DFT results

formula & symmetry & case & method & computed smallest direct gap [eV] \\
\hline
In$_{2}$O$_{6}$Sn$_{3}$ & I4/mmm, No. 139 & - & AM05 & 0.312 \\
ordered ZnS$_{0.625}$Se$_{0.375}$ & P3m1, No. 156 & ε$_{biax}$ = +3% in the (0001) plane & HSE06@PBE & 2.470 \\